Computed values

DFT-LDA predicts that LaSb (P63/mmc) has a ΔE_f of -1.1 eV atom⁻¹. Measurements on LaSb (NaCl type, Fm-3m) find a formation enthalpy of -70.8 kcal/mol.